Simulation summary

Formula & Symmetry & System & Theory & Remark & Result \\
\hline
ZrB₂ & P6/mmm & interstitial Cr (Crᵢ) diffusion & optB86b-vdW on r²SCAN geometries & not checked against measurements & migration barrier in all three dimensions 1.07 eV; true interstitial energy above the ground-state configuration on a host lattice site 0.21 eV; interstitial migration energy Em along a path that never takes a substitutional site 0.86 eV \\
bare Mo(110) & - & band of the symmetric Mo-Si stretch of SiH bonded to four Mo (one mode per cell) at the reacting site after the step SiH3* → SiH2* + H* (earlier: SiH4 dissociates at its bond to H), 1.1 nm² cell & r²SCAN+rVV10 & not checked against measurements; the product may have lower forms & IR intensity per cell from the dynamic dipole normal to the surface 1.5 km/mol \\
hydroxylated hexagonal La2O3(0001), with 10.0 OH per nm² & - & F atom (bonded to La of the surface; accepting 3 H bonds from O) of reacted HF (split into F (on La) and H (on O)), coverage 0.83 per nm² & r²SCAN on r²SCAN+rVV10 geometries & one of several forms of this termination; the surface is metastable, as it has a lower form; other products may be lower; a little less sure, as it converged slowly & atoms-in-molecules (AIM) charge on F with the core vacancy present and its charge counted -0.03 e; Bader electrons gained by the adsorbate upon core-hole creation (overestimates the charge transfer) 0.20 \\
wurtzite AlN & P63mc & Ni on Al's site, charge -2, 1 unpaired electron, no free-carrier scattering, 1e20 defects/cm³ & PBEsol (partly with r²SCAN force constants) + T-matrix and Boltzmann transport & the same calculation in r2SCAN missed its lab check on dopants that give free carriers; the defect's scattering is probably a little low; leaves out scattering by the defect's spin or reorientation; sensitive to a small gap between the defect's levels & in-plane (⊥ c) lattice thermal conductivity at 300 K 115 W/mK; c-axis lattice thermal conductivity κL at 300 K 112 W/mK \\